Computed values

Crystal	Theory	Effective mass of electrons [m₀]
cubic double perovskite Sr2CdWO6	PBE	2.01